Computed values

With r²SCAN+rVV10, we obtain for Cs2OsCl2F4 (space group Fmmm, #69) a magnitude of the Cl quadrupole coupling constant of 33.2 MHz and a highest Cl NQR frequency of 16.8 MHz.
Calculations on Sc2PdCuAl4 (space group Amm2, #38) with r²SCAN yield an interband ε2 at 0.5 eV of 28, an interband ε2 at 0.75 eV of 30, an interband ε2 at 1 eV of 43, an interband ε2 at 1.25 eV of 36, an interband ε2 at 1.5 eV of 33 and an interband ε2 at 2 eV of 22.
With r²SCAN+rVV10, we obtain for InZr4Se8 (space group R-3m) a ΔHf of -1.43 eV/atom.
With r²SCAN, we obtain for BaIrAl4 (space group Pmma, #51) an intensity reflection coefficient at 450 nm of 47 %, an intensity reflection coefficient at 550 nm of 49 %, an intensity reflection coefficient at 633 nm of 48 % and an intensity reflection coefficient at 650 nm of 48 %.